Simulation summary

At the r²SCAN + T-matrix and Boltzmann transport level, Ce(Zn) in ZnInGaO4 (R3m) (orientationally averaged, ordered configuration, +2 charge state, without scattering by free carriers) (remark: this method missed its lab check on dopants that give free carriers; the defect's scattering is probably a little low; the real, disordered material conducts heat much less well) shows a κ_ph (T = 300 K, n_def = 1 × 10¹⁷ cm⁻³) of 23.9 W/mK, a lattice component of the thermal conductivity at 300 K with 1 × 10¹⁸ defects per cm³ of 23.5 W/mK, a lattice thermal conductivity κ_l (300 K, 1e19 defects/cm³) of 21.0 W/mK, a κ_L at 300 K with 1 × 10²⁰ defects/cm³ of 14.0 W/mK and a phonon heat conductivity for 1 × 10²¹ defects per cubic centimeter at 300 K of 6.11 W/mK.

According to r²SCAN + T-matrix and Boltzmann transport, W(C) in 4H-SiC (4H polytype, C(h) site, +3 charge state, 1 unpaired electron, off-site W akin to an interstitial adjacent to a vacancy, 1×10^20 cm⁻³ defects, no phonon–carrier scattering, directional average) (remark: this method missed its lab check on dopants that give free carriers; leaves out scattering by the defect's spin or reorientation) has a lattice thermal conductivity at 300 K with defect scattering from the mass difference only of 134 W/mK.

According to PBEsol (partly with r²SCAN force constants) + T-matrix and Boltzmann transport, Fe(Ga) in corundum-type Ga2O3 (q = +2, S = 3/2, n_def = 1×10²⁰ cm⁻³, without phonon–carrier scattering, orientational average) (remark: the same calculation in r2SCAN missed its lab check on dopants that give free carriers; leaves out scattering by the defect's spin or reorientation) has a lattice thermal conductivity at 300 K with defect scattering from the mass difference only of 15.2 W/mK.

At the r²SCAN + T-matrix and Boltzmann transport level, Si(N) in wurtzite GaN (charge state 0, 1 unpaired electron, isotropic average) (remark: this method missed its lab check; leaves out scattering by the defect's spin or reorientation; the change in the bonds probably reaches beyond the atoms calculated) shows a κ_ph (T = 300 K, n_def = 1 × 10¹⁷ cm⁻³) of 239 W/mK, a lattice component of the thermal conductivity at 300 K with 1 × 10¹⁸ defects per cm³ of 230 W/mK, a lattice thermal conductivity κ_l (300 K, 1e19 defects/cm³) of 178 W/mK and a κ_L at 300 K with 1 × 10²⁰ defects/cm³ of 77.8 W/mK.